Computed values

amorphous 4:2:3 indium-gallium-zinc oxide, O atom (bonded to 1 In and 2 Ga at 1.82 to 2.39 Å), defect-free quenched configuration #4
functional: LAK on r2SCAN geometries
remark: such values missed their lab check; a learned potential made the glass
¹⁷O quadrupolar coupling constant C_Q: -4.43 MHz

amorphous In-Ga-Zn oxide (In:Ga:Zn = 2:2:1), O atom (bonded to 2 In, 1 Ga and 1 Zn at 1.88 to 2.23 Å), defect-free, quenched sample 5
functional: LAK on r2SCAN geometries
remark: such values missed their lab check; a learned potential made the glass
¹⁷O quadrupolar coupling constant C_Q: 2.12 MHz

amorphous In-Ga-Zn oxide (In:Ga:Zn = 1:1:4), O atom (bonded to 4 Zn; 2.90 Å from the defect) at an O vacancy holding one H (charge -1; as H on metal; the missing O was bonded to 4 Zn; nearest metals Zn at 1.9 Å, Zn at 2.1 Å, Zn at 2.1 Å, Zn at 2.8 Å and Zn at 3.0 Å)
functional: LAK on r2SCAN geometries
remark: such values missed their lab check; a learned potential made the glass; it may ionize in a larger cell; metals trap two of the electrons, and in HSE06 such forms are almost never as stable as charge +1
¹⁷O quadrupolar coupling constant C_Q: 0.68 MHz

InGaZnO4 (amorphous), O atom (bonded to 2 In, 1 Ga and 1 Zn at 1.86 to 2.34 Å), defect-free quenched configuration #1
functional: LAK on r2SCAN geometries
remark: such values missed their lab check; a learned potential made the glass
¹⁷O quadrupolar coupling constant C_Q: -3.06 MHz